First-principles data

monoclinic HfO2 (P21/c), Al on Hf's site next to a vacancy of O, on the O site with 3 Hf neighbours at a mean 2.08 Å, net spin 1 μB at charge +2 and 0 μB at charge +1, in a metastable form at charge +1
functional: HISS
remark: the host also self-traps holes; from an extrapolated curve; such barriers missed their lab check, and real ones can be far lower
classical thermal barrier for hole capture from the 1D configuration-coordinate model, starting charge state +1: 0.06 eV
Marcus barrier for hole capture in charge state +1: 0.05 eV

normal As-As bond close to the interface between Al<sub>2</sub>O<sub>3</sub> and the As-terminated In<sub>0.5</sub>Ga<sub>0.5</sub>As(001) surface, 1.2 Å into the In0.5Ga0.5As from interface 1, the upper As-terminated (001) face of In0.5Ga0.5As against Al2O3, total charge 0, reaction: among the atoms of As-As + NH3, a step that breaks As-Al, O-Al and N-H and forms As-H
functional: r2SCAN + transition-state theory with a kT/h prefactor
remark: one path at one site in one model; a more direct path may be much lower; the products have a lower arrangement; not checked against measurements
log10(k<sub>reverse</sub> [s⁻¹]) at 125 °C, incl. ZPE: 1.1
log10(k<sub>reverse</sub> [s⁻¹]) at 400 °C, incl. ZPE: 6.1

Pd_5 on clean ZrN(100), unreacted adsorbed state
functional: DFT (PBEsol)
remark: the same calculation in r2SCAN+rVV10 missed its lab check
flat-lying to heaped or upright conversion energy: -0.93 eV

rock salt Al0.75Sc0.25N with Ti on 8.33% of the cation sites and C on 8.33% of the anion sites, stress-free, one quasi-random Al32Sc12Ti4C4N44 cell
functional: DFT (PBEsol)
remark: the same calculation in r2SCAN+rVV10 missed its lab check
E − E<sub>wz</sub>: 34.8 meV per formula unit

extra O atom at an interstitial site near the amorphous HfO<sub>2</sub>/amorphous InGaZnO<sub>4</sub> interface, 6.1 Å into the amorphous InGaZnO4 from interface 1, bonded to 1 In + 1 O + 1 Zn at charge 0, bonded to 3 Ga + 1 In at charge -2
functional: HSE06 hybrid DFT
remark: one site in one model; the glass itself may hold the carrier; this method missed its lab check
Fermi level above the amorphous InGaZnO<sub>4</sub> VBM at which charge states 0 and -2 have equal formation energy: 1.87 eV
E<sub>C</sub> − E<sub>t</sub> (0/-2, a-InGaZnO<sub>4</sub>): 0.75 eV
Fermi level above the amorphous HfO<sub>2</sub> VBM at which charge states 0 and -2 have equal formation energy: 1.63 eV
E<sub>C</sub> − E<sub>t</sub> (0/-2, a-HfO<sub>2</sub>): 3.92 eV

amorphous SiO<sub>2</sub> surface with 4.1 fluorine atoms per square nanometer, etch step (*O)2SiF2 + CHF3(g) → (*O)SiF3 + *OCHF2 (CHF3 breaking the Si-O back bond; once the site has reacted with 1 HF), attack on the 1.60 Å bond of the Si with pre-reaction bonds to F (1.56, 1.57 Å) and O (1.60, 1.60 Å), in a cell of 1.45 nm²
functional: RPBE//r2SCAN+rVV10
remark: not checked against measurements; one patch of a glass that a learned potential made; one site of one small amorphous model; the surface is metastable, as it has a lower form
E<sub>ads</sub> = E(surface + reactant) − E(surface) − E(reactant): 0.23 eV
ΔE (separated reactants → product): 0.24 eV
reaction energy from separated reactants to product at the most favorable site found: 0.31 eV

gaseous ZnH(NEt2), name: (diethylamido)hydridozinc
functional: binary-encounter-Bethe (BEB) theory on Hartree-Fock orbitals with an ωB97M-V threshold
remark: this method missed its lab check
maximum total electron-impact ionization cross section: 16.1 Å²

IrAl(110)/Pca2_1-ZrO<sub>2</sub>(001)/IrAl(110) heterostructure under short-circuit boundary conditions, monodomain ferroelectric 8 cation layers thick, CsCl-phase IrAl strained to be commensurate with it, sharp interfaces, zero of polarization at cubic fluorite
functional: PBEsol with a finer k-mesh on r2SCAN+rVV10 geometries
remark: the same calculation in r2SCAN+rVV10 missed its lab check; includes any change in the interface's bonding
change in electron Schottky barrier height on polarization reversal (P away from minus toward the electrode): -0.31 eV

alpha-TeO2 (P41212), Ca on Te's site, with the pure elements as reservoirs
functional: r2SCAN with HSE06 band edges
remark: not converged with the cell's size; not checked against measurements
defect formation energy with E<sub>F</sub> halfway between the VBM and CBM: -4.62 eV
favored charge state for the Fermi level at the gap center: -2 e

amorphous In-Ga oxide (In:Ga = 3:1), H atom (neighbours Ga at 1.55 Å (which has 3 O), In at 2.28 Å (5 O); nearest O at 2.30 and 2.33 Å) at interstitial H (charge -1; as H on metal; nearest metals Ga at 1.6 Å, In at 2.3 Å, In at 3.0 Å, Ga at 3.4 Å and In at 3.5 Å)
functional: r2SCAN meta-GGA
remark: such values missed their lab check, which had only other elements; a learned potential made the glass; usually not the lowest form at this charge; includes a lasting rearrangement of the glass
electric quadrupole coupling constant C_Q of the ²H nucleus: 0.070 MHz
asymmetry η<sub>Q</sub> of the quadrupole coupling tensor: 0.27

amorphous In-Ga-Zn oxide (In:Ga:Zn = 4:1:1), In atom (bonded to 6 O at 2.08 to 2.31 Å), defect-free, quenched sample 7
functional: r2SCAN meta-GGA
remark: such values missed their lab check, which had only other elements; a learned potential made the glass
¹¹⁵In nuclear quadrupole coupling constant (C_Q): -223 MHz
asymmetry η<sub>Q</sub> of the quadrupole coupling tensor: 0.59

wurtzite AlN, substitutional titanium on the aluminum site paired with substitutional germanium on the aluminum site, charge -1, spin 1/2, about Cs symmetry, nucleus: Al with 4 N at 1.86 to 1.90 Å, 3.32 Å from the atom with the most spin, mean of 2 alike
functional: HSE06 hybrid DFT
remark: the isotropic part lacks core polarization
principal ²⁷Al hyperfine coupling of smallest magnitude: 13.5 MHz
principal ²⁷Al hyperfine coupling of second-largest magnitude: 14.0 MHz
largest-magnitude principal value of the ²⁷Al hyperfine tensor: 17.4 MHz

H2O adsorbed on Ru(10-15) precovered with 0.6 cymene per nm², 1.69 nm² cell, cymene: p-cymene
functional: RPBE//rev-vdW-DF2
remark: the same calculation in rev-vdW-DF2 missed its lab check on clean surfaces; the search may have missed a lower arrangement of the layer; the clean surface's cell may differ in width
adsorption energy relative to that on the clean surface (positive = destabilized): 0.00 eV

HfZrO<sub>4</sub> (Pc), substitutional yttrium on the zirconium site paired with substitutional aluminum on the zirconium site, ordered phase of the alloy, minimum-energy defect configuration at each q
functional: r2SCAN meta-GGA
remark: the pair may not be bound; its two charges lie on unlike sites or axes; not checked against measurements
(2−/0) transition level above the valence band: 0.58 eV
∂(ε(0/-2) − E<sub>VBM</sub>)/∂P: -5 meV/GPa
pressure coefficient of the energy separation from the (0/-2) level up to the CBM: 18 meV/GPa

Y<sub>2</sub>O<sub>3</sub> (amorphous), reaction Y-O + HBr → Y-Br + H-O of one molecule with one Y-O bond, at one 2.28 Å bond picked for a low transition state and for a low product, with the attacked Y bonded to 5 O, and the leaving O to 4 Y at angles of 92°, 92° and 132° to the bond, before the molecule comes
functional: r2SCAN+rVV10
remark: a learned potential made the glass
net atomic charge on the attacked Y (Bader): 2.15 e
atoms-in-molecules (AIM) net charge of the leaving oxygen: -1.46 e

adsorbate-free Mo(110), band of the up-and-down vibration of H bonded to three Mo (mixed with the in-plane vibration of H bonded to three Mo; one mode per cell) at the reacting site after the step Et* → CH2=CH2* + H* (earlier: Et is adsorbed alone), computational cell 1.1 nm² in area
functional: DFT (PBEsol)
remark: such values missed their lab check in r2SCAN+rVV10; the product may have lower forms
harmonic wavenumber: 1166 cm^-1

O vacancy close to the SiO<sub>2</sub>/GaN interface for the two polar orientations of GaN, 6.1 Å into the amorphous SiO2 from interface 1, the Ga face, (0001), of GaN against SiO2, total charge +1, reaction: Si-H-Si → Si-Si + H on a nearby anion
functional: r2SCAN + transition-state theory with a kT/h prefactor
remark: one path at one site in one model; more than one step, with one saddle converged; the products have a lower arrangement; not checked against measurements
log10(k<sub>reverse</sub> [s⁻¹]) at 125 °C, incl. ZPE: 7.0
log10(k<sub>reverse</sub> [s⁻¹]) at 400 °C, incl. ZPE: 9.7

α-In<sub>2</sub>Se<sub>3</sub>-type monolayer In<sub>2</sub>S<sub>2</sub>Se (S-In-Se-In-S, bottom to top), relaxed from a polar start, tetrahedral metal below and octahedral metal above
functional: DFT-LDA
remark: not checked against measurements; another form is lower than the polar one
E<sub>v</sub> vs. top-surface vacuum level: -6.750 eV
E<sub>CBM</sub> − E<sub>vac</sub> (top side): -6.035 eV

wurtzite GaN, substitutional zinc on the gallium site paired with substitutional lithium on the gallium site, M<sub>tot</sub> = 1 μ_B at q = -2, M<sub>tot</sub> = 0 μ_B at q = -3
functional: HISS + one-dimensional multiphonon theory with HSE06 coupling
remark: the pair isn't bound at some charges; other routes probably dominate; depends on where the coupling is taken; such values missed their lab check badly, and real capture can be far faster
direct multiphonon electron capture cross-section at 300 K, charge state -2: 2.3e-21 cm²

tetragonal TiAl (P4/mmm), Br<sub>i</sub> diffusion, top of the 3D migration barrier, Br in a 3Al+3Ti environment, host Al/Ti off-lattice
functional: r2SCAN meta-GGA
remark: run without spin, though r2SCAN would give the crystal moments
Bader charge on Br: -1.35 e
QTAIM atomic basin volume of Br: 20.8 Å³

a-Ga<sub>2</sub>O<sub>3</sub>, O atom (bonded to 3 Ga; 3.49 Å from the defect) at an O vacancy (charge 0; the missing O was bonded to 3 Ga; nearest metals Ga at 1.4 Å, Ga at 1.8 Å, Ga at 2.2 Å, Ga at 2.8 Å and Ga at 3.0 Å)
functional: LAK on r2SCAN geometries
remark: such values missed their lab check; a learned potential made the glass
electric quadrupole coupling constant C_Q of the O-17 nucleus: 5.00 MHz

amorphous In-Ga-Zn oxide (In:Ga:Zn = 3:1:1), O atom (bonded to 2 In, 1 Ga and 1 Zn; to 2 In and 1 Ga without the defect; 3.87 Å from the defect) at interstitial H (charge +1; as a hydroxyl; nearest metals Zn at 2.3 Å, In at 2.6 Å, In at 2.6 Å, In at 2.6 Å and In at 3.0 Å)
functional: r2SCAN meta-GGA
remark: such values missed their lab check; a learned potential made the glass; the structure isn't a minimum in HSE06; includes a lasting rearrangement of the glass
electric quadrupole coupling constant C_Q of the O-17 nucleus: -2.89 MHz
asymmetry η<sub>Q</sub> of the quadrupole coupling tensor: 0.57

orthorhombic Si<sub>2</sub>N<sub>2</sub>O (Cmc2<sub>1</sub>), substitutional aluminum on the silicon site paired with substitutional aluminum on the silicon site, charge 0, spin 1, about C1 symmetry, nucleus: Si with 1 O at 1.61 Å and 3 N at 1.70 to 1.76 Å, 4.35 Å from the atom with the most spin
functional: HSE06 hybrid DFT
remark: the isotropic part lacks core polarization
A<sub>iso</sub>(²⁹Si): 12.4 MHz
b(²⁹Si) (A∥ = a + 2b): -0.13 MHz

amorphous In-Ga mixed oxide with a molar In-to-Ga ratio of 2:1, In atom (bonded to 5 O; 2.83 Å from the defect) at an O vacancy (charge +2; the missing O was bonded to 2 In and 1 Ga; nearest metals Ga at 1.9 Å, In at 2.5 Å, In at 2.8 Å, In at 3.2 Å and In at 3.6 Å)
functional: r2SCAN meta-GGA
remark: such values missed their lab check, which had only other elements; a learned potential made the glass; includes a lasting rearrangement of the glass
¹¹⁵In nuclear quadrupole coupling constant (C_Q): 197 MHz
asymmetry η<sub>Q</sub> of the quadrupole coupling tensor: 0.56